First-principles data

| Formula | Space group | System | Theory | Remark | Result |
|---|---|---|---|---|---|
| (100) germanium substrate, originally bare with buckled dimers in a p(2×2) pattern, that has taken up 0.8 × 10¹⁴ HCl/cm² | - | recoil ejection of H from the surface, H knocked outward at 0° to the surface normal, starting 0.52 Å below the highest atom, 1 H-Ge bond to the substrate, 1.28 nm² supercell at 0 K | r2SCAN molecular dynamics | this method missed its lab check on differences between elements' cohesive energies; from the kinematics of one elastic head-on hit from behind, so not a sputtering threshold | E$_{min}$ for He ions to deliver the threshold recoil 4.96 eV; E$_{min}$ for Ne ions to deliver the threshold recoil 17.6 eV; E$_{min}$ for Ar ions to deliver the threshold recoil 33.2 eV; E$_{min}$ for Kr ions to deliver the threshold recoil 67.9 eV; E$_{min}$ for Xe ions to deliver the threshold recoil 105 eV; threshold incident electron energy E$_{th}$ for knock-on ejection 1.46 keV |
| amorphous InGaZnO_x (In/Ga/Zn molar ratio 1/4/1) | - | Ga atom (bonded to 4 O; 3.99 Å from the defect) at an O vacancy (charge 0; the missing O was bonded to 1 In, 1 Ga and 1 Zn; nearest metals Ga at 1.5 Å, In at 1.6 Å, Zn at 2.2 Å, Ga at 3.3 Å and Ga at 3.6 Å) | DFT-r2SCAN | such values missed their lab check; a learned potential made the glass | C_Q(⁷¹Ga) -14.7 MHz; quadrupolar asymmetry parameter η$_Q$ 0.53 |
| amorphous HfO2 on monolayer WSe2 | - | O vacancy (charge +2; 6.4 Å into the amorphous HfO2 from the interface; nearest its centre are O at 0.2 Å, Hf at 2.0 Å and Hf at 2.2 Å) in a stack | PBEsol on HSE06+D3(BJ) geometries | atoms' shifts narrowly missed their lab check; one small model of the interface; includes a wider rearrangement of the stack; an unsure alignment; atoms move off their sites; the defect has rebonded away from its first site | defect-induced O 1s BE shift in the initial-state approximation (one atom, 0.2 Å from the defect center) 0.28 eV; defect-induced Hf 4f BE shift in the initial-state approximation (one atom, 2.0 Å from the defect center) 0.38 eV; initial-state Hf 4f core-level shift (CLS) in binding energy due to the defect for a single atom at 2.2 Å from its centre (lower in value of 2 inequivalent sites there) 0.28 eV; defect-induced chemical shift of the hafnium 4f binding energy (initial state, one atom, higher-valued of 2 environments at 2.2 Å from the defect centre) 0.41 eV; defect-induced O 1s BE shift in the initial-state approximation (one atom, 2.6 Å from the defect center) 0.29 eV; initial-state O 1s core-level shift (CLS) in binding energy due to the defect for a single atom at 2.7 Å from its centre (lower in value of 2 inequivalent sites there) 0.06 eV |
| gas-phase ligand exchange Rh(EtCp)(CO)2 + AlH3 → RhH(CO)2 + AlH2(EtCp) | - | - | PBE0-D3(BJ)//ωB97X-D3(BJ) | not checked against measurements | singlet TS enthalpy at 298 K with respect to the isolated reactants (step 2 of 2) -48.2 kJ/mol |
| reaction Ir(hfac)(CO)2(g) + BH3(g) → Ir(s) + BH2OC(CF3)(CHC(CF3)(O))(g) + 2 CO(g) + 1/2 H2(g) | - | hfac: hexafluoroacetylacetonate | rev-vdW-DF2 | this method missed its lab check, putting depositions too far uphill | electronic energy of reaction -0.48 eV; reaction free energy at 200 °C with each gas at 1 bar -1.52 eV; reaction free energy at 300 °C with each gas at 1 bar -1.73 eV; reaction free energy at 400 °C with each gas at 1 bar -1.93 eV |
| S diffusion along the Σ19 (331)[1-10] symmetric tilt grain boundary in fcc Cu | - | - | DFT-PBEsol | the same calculation in r2SCAN missed its lab check | energy of the segregated solute minus that at its most stable site in bulk Cu -0.63 eV |
| cubic CoSi$_2$ | Fm$\bar{3}$m | P bound to the Co vacancy | RPBE on rescaled r2SCAN geometries | not checked against measurements | log10 of the vacancy-to-host-atom ratio at which half of the phosphorus is trapped at 100 °C -21.1; log10 of the vacancy-to-host-atom ratio at which half of the phosphorus is trapped at 400 °C -11.7; log10 of the vacancy-to-host-atom ratio at which half of the phosphorus is trapped at 800 °C -7.3 |
| GaP | - | Ga-site Cd adjacent to P-site O, charge -1, spin 1/2, about C3v symmetry, nucleus: P with 4 Ga at 2.36 to 2.38 Å, 6.08 Å from the atom with the most spin, mean of 6 alike | DFT-HSE06 | this charge is never the stable one; probably depends on the cell's size; the isotropic part lacks core polarization | ³¹P HFC A$_{xx}$ (principal value of smallest magnitude) 53.8 MHz; ³¹P hyperfine parameter A$_{yy}$ (principal value of intermediate magnitude) 55.2 MHz; strongest principal phosphorus-31 hyperfine coupling 59.7 MHz |
| SiO2 on Si0.5Ge0.5(001) strained to Si | - | Si dangling bond (backed by two Si and one Ge, a model of the Pb1 centre) near the interface, 1.0 Å into the Si0.5Ge0.5 from interface 1, total charge 0, reaction: Si• + NH3 → Si-NH2 + H | DFT-HSE06 | one path at one site in one model; the bonds that change differ from those named; the released atom ends up bonded, not free; not checked against measurements | ΔE‡ (forward) 1.75 eV |
| solid Co(C12H15Si)(cod) (C12H15Si has SMILES C[Si](C)(C)[c-]1ccc2ccccc21) | - | molecular crystal of Pbca symmetry, primitive cell containing 8 formula units | rev-vdW-DF2 | this method missed its lab check on differences between like compounds; this functional's sublimation energies depend on the pseudopotentials | ΔE$_{sub}$ (static, no vibrations) 124.1 kJ/mol; latent heat of sublimation at 298 K, estimated by subtracting 2RT from the static energy 119.1 kJ/mol; negative of the intermolecular lattice energy 125.7 kJ/mol; negative of the intramolecular strain energy in the crystal -1.6 kJ/mol |
| F-substituted β-Ga$_2$O$_3$(010) (rearranged, initially clean, 10.2 O replaced per nm², 2 F per replaced O) | - | reaction O(surface) + 2 HF(g) → 2 F(surface) + H2O(g), A = 1.37 nm² per surface cell | RPBE//r2SCAN+rVV10 | not checked against measurements; a rebuilt layer, which a real surface needn't reach | mean ΔE$_{rxn}$ from 7.3 nm⁻² up to this coverage -0.54 eV |
| orthorhombic Si$_2$CN$_4$ | Aea2 | C-site Ti | DFT-r2SCAN | the spin is unsure | number of unpaired electrons in the -4 charge state 0.0; Ti local moment for q = +1 (PAW sphere) -0.20 Bohr magnetons; Ti local moment for q = -1 (PAW sphere) 0.08 Bohr magnetons; Ti local moment for q = -3 (PAW sphere) 0.70 Bohr magnetons |
| V_As defect in the interface region of HfO$_2$ on GaAs(110) | - | interface 1, upper (110) surface of GaAs adjoining HfO$_2$: site 5.0 Å within GaAs, bonded to 4 Ga | TASK | one site in one model; a metastable level in HSE06; the defect moves or rebonds away from this site; the same calculation in HSE06 missed its lab check | Fermi level position above the GaAs VBM where the stable charge state changes between -1 and -2 0.99 eV; Fermi level position above the GaAs VBM where the stable charge state changes between -2 and -3 0.57 eV |
| reaction of HF(aq) with the low-k SiOCH model cluster Si(CH$_3$)(OH)$_2$-OSiH$_3$ that cleaves the Si–O bond | - | extra explicit waters: 4, etchant: 1 M, mechanism: associative | PBE0-D3(BJ)/SMD//B3LYP-D4 | this method missed its lab check | complexation free energy at 25 °C (reactant complex minus separated reactants) 14.5 kJ/mol; Gibbs free energy of the first transition state (Si-F bond formation) relative to the separated reactants at 25 °C 68.1 kJ/mol; free-energy difference at 25 °C (first intermediate, an adduct, minus separated reactants) 58.6 kJ/mol; Gibbs free energy change from the separated reactants to the second intermediate, an adduct, at 25 °C 54.1 kJ/mol; relative Gibbs energy of the post-reaction complex (25 °C, separated reactants as zero) 8.8 kJ/mol |
| dissociation of Al(CH$_3$CH(CH$_2$)CH$_3$)3F* into Al(CH$_3$CH(CH$_2$)CH$_3$)2F* and CH$_3$CH(CH$_2$)CH$_3$* on Al/Ir-terminated IrAl(110) | - | - | rev-vdW-DF2 | the path may not begin at the reactant's pose; DFT didn't follow the whole path | d(Al–C) at the transition state for the bond being cleaved 2.52 angstrom; imaginary frequency of the transition state (magnitude, rigid slab) 64 cm^-1; ZPE difference between transition state and initial state -0.03 eV |
| c-BP | - | B-site Mo, charge state q = 0, spin S = 1/2, defect density 1×10²⁰ cm⁻³ | HSE06 (partly with r2SCAN force constants) + T-matrix and Boltzmann transport | the same calculation in r2SCAN missed its lab check; leaves out scattering by the defect's spin or reorientation; rough, as its electronic state depends on the k-points; the force constants are rough | decrease in the lattice contribution to the thermal conductivity at 300 K 74 %; 300 K thermal resistivity rise due to defects 5.3 m K/kW |